Mn at the Σ3 (111)[1-10] STGB in bcc Mo (replacing Mo, 1.45 solute atoms per nm²) was studied in r²SCAN, where its nearest-neighbor Mn-Mo distance (shortest) equals 2.38 Å, its Bader charge of the Mn solute equals -0.19 e and its Δδn (normal expansion, relative to clean GB) equals -0.09 Å.